DFT results

Measurements on Ca2SiO4 (α, P63/mmc) find a refractive index of 1.702 (at 589 nm, in the basal plane). With r2SCAN shifted to the HSE06 gap, we obtain for Ca2SiO4 (P21/m) a refractive index along the b axis at 589 nm of 1.70, a 589 nm refractive index along an indicatrix axis inclined at 43° to a of 1.72 and a refractive index n for 589 nm light polarised at 24° to the c axis of 1.74.

With r2SCAN+rVV10 shifted to the HSE06 gap, we obtain for C5H8N6O (P-1) a refractive index n at 20° from [010] (λ = 589 nm) of 1.51, a 589 nm refractive index along an indicatrix axis inclined at 44° to a of 1.99 and a refractive index n for 589 nm light polarised at 26° to the c axis of 2.03.

Calculations on AuZnCuF6 (C2/c) with r2SCAN shifted to the HSE06 gap yield a 589 nm refractive index along an indicatrix axis inclined at 23° to a of 1.67, a refractive index n for 589 nm light polarised at 28° to the c axis of 1.89 and a refractive index along the b axis at 589 nm of 1.92.

Calculations on Pu4Al4O11 (Pm) with r2SCAN shifted to the HSE06 gap yield a 589 nm refractive index along an indicatrix axis inclined at 31° to a of 1.02, a refractive index n for 589 nm light polarised at 31° to the c axis of 1.19 and a refractive index along the b axis at 589 nm of 2.11.

With r2SCAN shifted to the HSE06 gap, we obtain for AuInO2 (R-3m) a n_⊥c (λ = 589 nm) of 2.48 and a refractive index n in the crystallographic c direction at λ = 589 nm of 2.23.

With r2SCAN shifted to the HSE06 gap, we obtain for CrBi14O24 (P1) a refractive index n at 34° from [010] (λ = 589 nm) of 2.38, a 589 nm refractive index along an indicatrix axis inclined at 32° to a of 2.38 and a refractive index n for 589 nm light polarised at 19° to the c axis of 2.41.

With r2SCAN+rVV10 shifted to the HSE06 gap, we obtain for C16H15FO4 (P-1) a 589 nm refractive index along an indicatrix axis inclined at 52° to a of 1.58, a refractive index n for 589 nm light polarised at 35° to the c axis of 1.80 and a refractive index n at 38° from [010] (λ = 589 nm) of 2.10.

Calculations on K2ReCl4F2 (I4/mmm) with r2SCAN+rVV10 shifted to the HSE06 gap yield a n_⊥c (λ = 589 nm) of 1.83 and a refractive index n in the crystallographic c direction at λ = 589 nm of 1.66.

With r2SCAN+rVV10 shifted to the HSE06 gap, we obtain for AmAuBr6 (C2/m) a refractive index n for 589 nm light polarised at 38° to the c axis of 2.06, a 589 nm refractive index along an indicatrix axis inclined at 15° to a of 2.35 and a refractive index along the b axis at 589 nm of 3.20.

Calculations on AuAsSe4 (P-1) with r2SCAN+rVV10 shifted to the HSE06 gap yield a refractive index n at 38° from [010] (λ = 589 nm) of 3.16, a 589 nm refractive index along an indicatrix axis inclined at 46° to a of 3.73 and a 589 nm refractive index along an indicatrix axis inclined at 45° to a of 4.91.

Calculations on CsAsBrF3 (P-1) with r2SCAN shifted to the HSE06 gap yield a 589 nm refractive index along an indicatrix axis inclined at 52° to a of 1.61, a 589 nm refractive index along an indicatrix axis inclined at 38° to a of 1.76 and a refractive index n at 32° from [010] (λ = 589 nm) of 1.78.

With r2SCAN+U shifted to the HSE06 gap, we obtain for Sr2V3O9H (P2_1/m) a refractive index along the b axis at 589 nm of 1.97, a refractive index at 589 nm nearly normal to the bc plane of 1.99 and a refractive index n for 589 nm light polarised at 6° to the c axis of 2.08.

Calculations on Ba2ZnBiAs (P21/m) with r2SCAN shifted to the HSE06 gap + SOC yield a refractive index along the b axis at 589 nm of 2.90, a refractive index n in the crystallographic c direction at λ = 589 nm of 3.34 and an index of refraction for 589 nm light polarized perpendicular to the bc-plane of 3.72.

With r2SCAN shifted to the HSE06 gap, we obtain for In4Bi3S10 (P-1) a refractive index n for 589 nm light polarised at 20° to the c axis of 3.56, a refractive index n at 14° from [010] (λ = 589 nm) of 3.71 and a refractive index at 589 nm nearly normal to the bc plane of 3.83.

With r2SCAN shifted to the HSE06 gap, we obtain for CaBi2Ta2O9 (C2/m) a refractive index n for 589 nm light polarised at 46° to the c axis of 2.20, a refractive index along the b axis at 589 nm of 2.25 and a 589 nm refractive index along an indicatrix axis inclined at 37° to a of 2.32.

Calculations on Cm6ReO12 (R-3) with r2SCAN shifted to the HSE06 gap yield a n_⊥c (λ = 589 nm) of 2.39 and a refractive index n in the crystallographic c direction at λ = 589 nm of 2.36.

Calculations on Zr2HgBr4 (C2/m) with r2SCAN+rVV10 shifted to the HSE06 gap yield a refractive index at 589 nm nearly normal to the bc plane of 2.37, a refractive index n for 589 nm light polarised at 4° to the c axis of 3.02 and a refractive index along the b axis at 589 nm of 3.56.

With r2SCAN+U shifted to the HSE06 gap, we obtain for TcCoO5 (C2/c) a refractive index at 589 nm nearly normal to the bc plane of 2.18, a refractive index along the b axis at 589 nm of 2.31 and a refractive index n for 589 nm light polarised at 3° to the c axis of 2.86.

Calculations on InSr2O3Br (P4/nmm) with r2SCAN+rVV10 shifted to the HSE06 gap yield a n_⊥c (λ = 589 nm) of 1.93 and a refractive index n in the crystallographic c direction at λ = 589 nm of 1.95.

Calculations on LuTlP2S6 (P2_1) with r2SCAN shifted to the HSE06 gap yield a refractive index along the b axis at 589 nm of 2.54, a 589 nm refractive index along an indicatrix axis inclined at 37° to a of 2.58 and a refractive index n for 589 nm light polarised at 41° to the c axis of 2.62.

Calculations on Pd2TlSe3 (P-3m1) with r2SCAN shifted to the HSE06 gap yield a n_⊥c (λ = 589 nm) of 4.18 and a refractive index n in the crystallographic c direction at λ = 589 nm of 3.36.

Calculations on TiMn3MgO8 (Cm) with r2SCAN+U shifted to the HSE06 gap yield a refractive index at 589 nm nearly normal to the bc plane of 2.16, a refractive index along the b axis at 589 nm of 2.30 and a refractive index n for 589 nm light polarised at 7° to the c axis of 2.37.

Calculations on TcSc2Na3O6 (C2/m) with r2SCAN shifted to the HSE06 gap yield a refractive index approximately perpendicular to (001) at a wavelength of 589 nm of 1.90, a 589 nm refractive index along an indicatrix axis inclined at 3° to a of 2.09 and a refractive index along the b axis at 589 nm of 2.17.

Calculations on Cs2U3ReO12 (R-3m) with r2SCAN+U shifted to the HSE06 gap yield a n_⊥c (λ = 589 nm) of 2.15 and a refractive index n in the crystallographic c direction at λ = 589 nm of 2.13.